Formula & Space group & Case & Functional & Remark & Result \\
\hline
AsGa3InSb3 & Cm & P = 1.5 GPa & HSE06 & - & density of states within about 0.2 eV of the Fermi level 0.342 states/eV per atom \\
CuGaHg2SSeTe2 & P1 & - & LDA & - & energy of formation -0.3 eV per atom \\
HfSe4Sn & P2/m & at the lattice parameters of HfTiSe4 & vdW-DF2 & without LO-TO splitting & top optical phonon 212 cm⁻¹ \\
B4GaP4Sb & Imm2 & - & r2SCAN+SOC & - & density of states within about 0.2 eV of the Fermi level 0.021 states/eV per atom \\
I5Na2Rb3 & Immm & - & PBEsol & - & volume 40 Å³ per atom \\
Ga3Al5 & Cmmm & - & PET-OMAD-S (machine-learned potential) & without LO-TO splitting & top optical phonon 273 cm⁻¹ \\
Se2TlY & P6_3/mmc & biaxially strained by -2% in the (0001) plane & PBEsol & - & volume 27 Å³ per atom \\
HfMgO3 & R-3 & - & PBEsol & doubtful & mean electron mass 2.00 electron masses \\